DFT results

When HfSSe (P2, no. 3) is calculated with r2SCAN+D3(BJ), the avg. NN distance at the Hf site (4 neighbors) is 2.448 Å.